| Crystal | Case | Functional | Remark | O-O bond length [Å] | Highest harmonic wavenumber of the defect's atoms, with the host held [cm-1] | Mean Bader charge of that O [e] |
|---|---|---|---|---|---|---|
| self-trapped holes (a peroxide at charge +2) in amorphous Ga-Zn oxide (Ga:Zn = 2:1) | charge +2, as a peroxide ion, with O bonded to Zn at 1.98 Å, Zn at 1.99 Å, Zn at 2.21 Å, and O bonded to Ga at 1.96 Å, Zn at 1.97 Å | r²SCAN | a learned potential made the glass; the holes would rather be in the valence band | 1.512 | 836 | -0.70 |